DFT results

According to TM, a Fe$_{\mathrm{In}}$ center (next to 2 N and 2 P) in In$_{3}$NP$_{2}$ (space group I$\bar{4}$m2) (1 out of 15) has a cell spin magnetic moment of 2.926 μB and a largest local spin magnetic moment μ$_{spin}$ of 2.803 μB. According to HLE16, neutral interstitial vanadium in VGeO$_{4}$ (space group I$\bar{4}$) (30-site supercell) has a cell spin magnetic moment of 9.999 μB and a largest local spin magnetic moment μ$_{spin}$ of 2.844 μB. At the GGA-PBEsol level, a Si$_{\mathrm{As}}$ center in NaAg$_{2}$AsO$_{4}$ (space group I$\bar{4}$2m) (1 out of 4) (remark: doubtful: the moment doesn't fit the electron count, so bands are partly filled on this k-mesh) shows a cell spin magnetic moment of 0.778 μB and a largest local spin magnetic moment μ$_{spin}$ of 0.063 μB. According to r²SCAN, a Va$_{\mathrm{Rb}}$[0] center (site 2 of 2) in Rb$_{2}$Li$_{4}$SbBi (space group Pmm2) (32-site supercell) (remark: doubtful) has a cell spin magnetic moment of 0.499 μB and a largest local spin magnetic moment μ$_{spin}$ of 0.048 μB.